| Formula | Case | Theory | Remark | Result |
|---|---|---|---|---|
| (100)-oriented Si0.5Ge0.5 with a bare surface (tilted dimers, p(2×2) superstructure) | surface Si atom (bonded to 3 Ge, and to O of the adsorbate; 1.6 Å below the adsorbate-free surface's top heavy atom) beside reacted N2O (split into N2 (with no bond to the surface) and O (on Si)), surface coverage 0.82 nm⁻² | r2SCAN ΔSCF on r2SCAN+rVV10 geometries | one random arrangement of the alloy; other products may be lower | core-level Si 2p3/2 binding energy (from the vacuum level of the adsorbate-free surface, calibrated to one measured line) 104.95 eV; core-level Si 2p3/2 binding-energy shift (relative to the substrate's own line) 0.74 eV; initial-state part of the Si 2p3/2 shift (relative to the substrate's own line) 0.55 eV; final-state (screening) part of the Si 2p3/2 shift (relative to the substrate's own line) 0.19 eV |
| bare Mo(110) | Si atom (bonded to 3 H and N, and to 2 Mo of the surface) of intact adsorbed SiH3(NMe2), coverage 0.89 per nm² | RPBE ΔSCF on r2SCAN+rVV10 geometries | its lab check passed, but had no case like this; at best metastable, as a reacted form is lower | core-level Si 2p3/2 binding energy (from the Fermi level, calibrated to one measured line) 100.35 eV |
| Si(111) slab with every first-layer Si terminated by a single CH3 | surface Si atom (bonded to 3 Si, and to C of the adsorbate; 1.9 Å below the adsorbate-free surface's top heavy atom) beside reacted C2H4 (turned into C3H7 (with CH3 from the slab, on Si)), surface coverage 0.87 nm⁻² | r2SCAN ΔSCF on r2SCAN+rVV10 geometries | other products may be lower | core-level Si 2p3/2 binding energy (from the vacuum level of the adsorbate-free surface, calibrated to one measured line) 103.29 eV; core-level Si 2p3/2 binding-energy shift (relative to the substrate's own line) 0.24 eV; initial-state part of the Si 2p3/2 shift (relative to the substrate's own line) 0.05 eV; final-state (screening) part of the Si 2p3/2 shift (relative to the substrate's own line) 0.19 eV |
| clean (110) surface of tantalum | Si atom (in SiH3; bonded to 3 H, and to 3 Ta of the surface) of the adsorbed product of the step SiH4 → SiH3* + H*, surface coverage 0.81 nm⁻² | PBEsol ΔSCF on r2SCAN+rVV10 geometries | its lab check passed, but had no case like this; the product may have lower forms | core-level Si 2p3/2 binding energy (from the Fermi level, calibrated to one measured line) 99.54 eV |
| bare β-Si3N4(10-10) | surface Si atom (bonded to 3 N, and to Cl of the adsorbate; 0.3 Å above the adsorbate-free surface's top heavy atom; one of 2 alike) beside intact adsorbed BCl3, coverage 0.76 per nm² | HSE06 ΔSCF on r2SCAN+rVV10 geometries | its lab check passed, but had no case like this; at best metastable, as a reacted form is lower; a bond of the surface opens | core-level Si 2p3/2 binding energy (from the vacuum level of the adsorbate-free surface, calibrated to one measured line) 108.89 eV; core-level Si 2p3/2 binding-energy shift (relative to the substrate's own line) 1.45 eV |